| Compound | Case | Functional | Remark | Result |
|---|---|---|---|---|
| α-cristobalite SiO2(101) surface with 4.9 single silanol groups per nm² | band of the bend of OH bonded to Si (mixed with the Si-O stretch of OH bonded to Si; motion of the slab's own bonds; the 3rd highest in wavenumber of 3 such; 3 modes per cell) at the reacting site after the step O-H* + RuCpEt(CO)2 → O-Ru(C5H5)(CO)2* + C2H6, 1.6 nm² supercell | rev-vdW-DF2 | not checked against measurements; the product may have lower forms | infrared intensity (per cell, field normal to the surface) 25 km/mol |
| a-InGaZnO4 (6.9 OH/nm²) | band of the O-H stretch of OH bonded to Ga (one mode per cell) at the reacting site before the step O-HfCl3* + H2O → O-HfCl2(OH)* + HCl (earlier: HfCl4 binds at O-H and loses Cl as HCl), 1.2 nm² supercell | PBEsol | not checked against measurements; one small patch, and a learned potential made the glass; other bonds also changed, which the equation doesn't show; rough, from few k-points | infrared intensity (per cell, summed over both in-plane directions) 15 km/mol |